Calculated properties

Compound  Space group  Case  Theory  Remark  Result
monoclinic ZrO2  P21/c  C on O's site next to Ca on Zr's site, charge -2, at a 3-fold site of O, C1 symmetry  r²SCAN  -  C-O bond distance at the defect site 1.539 angstrom; total spin magnetic moment 0 Bohr magnetons
pristine bixbyite-type In2O3(111)  -  C atom (bonded to O and 2 C, and to O of the surface) of intact adsorbed acetylacetone (enol), coverage 0.56 per nm²  r2SCAN+rVV10  at best metastable, as a reacted form is lower  carbon–oxygen bond length 1.46 angstrom; shortest C-C bond distance 1.50 angstrom; longest C–C bond length 1.51 angstrom; adsorbate–surface C–O bond length 1.44 angstrom; z coordinate relative to the highest non-hydrogen atom of the slab without adsorbate 1.4 angstrom